Simulation summary

We ran DD-RSH-CAM on B in an interstitial position in 3C-SiC in #216 and found that its d_min(B–C), q = +2 is 1.65 Å and its d_min(B–C), q = +1 is 1.69 Å. When B in an interstitial position in cubic diamond (C) is calculated with HSE06 (remark: the guest may have taken a host atom's site), the d_min(B–C), q = 0 is 1.57 Å, the d_min(B–C), q = -1 is 1.55 Å and the d_min(B–C), q = -2 is 1.55 Å. When a B substitutional on N in orthorhombic Si2CN4 in #41 (Wyckoff 8b site, 1-fold coordinated by C, mean neighbour distance 1.21 Å) is calculated with r²SCAN, the d_min(B–C), q = -1 is 1.36 Å, the off-center displacement of B (charge state -1) is 0.19 Å, the d_min(B–C), q = -2 is 1.40 Å and the off-center displacement of B (charge state -2) is 1.03 Å.